Calculated properties

When Sr2TaNbN2O4 (P4cc) (at 7.5 GPa) is calculated with DFT (PBEsol), the effective mass of electrons is 0.51 mₑ.

When LaTaO4 (I4_1/a, No. 88) (at 15 GPa) is calculated with DFT (r2SCAN), the effective mass of electrons is 1.78 mₑ.